Simulation summary

At the DD-PBE0 on HSE06 geometries level, fluorine replacing oxygen in monoclinic hafnium oxide (charge 0, spin 1/2, on the O site with 3 Hf at a mean 2.08 Å, about C1 symmetry, nucleus: Hf with 7 O at 2.04 to 2.26 Å, 5.66 Å from the atom with the most spin) shows a N↑ − N↓ in the atom's Voronoi cell of 0.010 electrons.